Computed values

orthorhombic Nb$_2$O$_5$ (Pbam) by GGA-PBE → longest center-to-vertex distance in the Nb coordination polyhedron 2.112 Å
zinc-blende SiGe (F-43m), +0.8% biaxial strain in the (110) plane by Tersoff (force field) → elastic strain energy 1.597 meV atom⁻¹, mean in-plane stress (negative in compression) 1.485 GPa
cubic MoCo (Pm-3m) by RPBE → magnetization M 1.12 μB/atom
rhombohedral Zn$_2$CrFe$_3$O$_8$ (R-3m) by r²SCAN → largest on-site spin moment 4.120 μ_B
SnS, two-dimensional (2D) nanosheet, strained +1.5% along both in-plane axes by GGA-PBEsol → electron effective mass 0.17 m0
orthorhombic Rb$_2$NiTe$_2$ (Immm), +2% axial strain along [010] at fixed cross-section by MACE-MPA-0 (machine-learned potential) (remark: without LO-TO splitting) → ω$_{max}$(Γ) 220 cm^-1
tetragonal BaMgCd$_2$O$_4$ (P4/mmm) by MACE-MPA-0 (machine-learned potential) (remark: without LO-TO splitting) → ω$_{max}$(Γ) 563 cm^-1
monoclinic Fe$_5$Ni$_2$Pt (Pm), at 6 GPa by MACE-MPA-0 (machine-learned potential) → atomic volume 11.9 Å^3/atom
orthorhombic TiNbSi$_2$ (Immm), biaxial ε$_∥$ = +1%, (001) plane by PET-MAD-S 1.6 (machine-learned potential) → atomic volume 15.3 Å^3/atom
monoclinic Ge$_2$BiSb$_3$Te$_8$ (Cm) by r²SCAN (remark: doubtful: it includes the strain energy of another functional's geometry) → E$_f$ 0.03 eV per atom
TiTaCo3Al3 (Pmm2), at 1.5 GPa by DFT-LDA → N(E) within ~0.2 eV of E$_F$ 0.922 states/eV per atom
trigonal Ni$_4$Cu$_3$Sn$_7$ (P3m1) by GGA-PBEsol → density 7.664 g cm⁻³, ⟨d$_{NN}$⟩ 2.659 Å, a-axis length 3.566 Å, length of lattice vector c 24.72 Å, average Sn-site bond length (first coordination sphere) 3.215 Å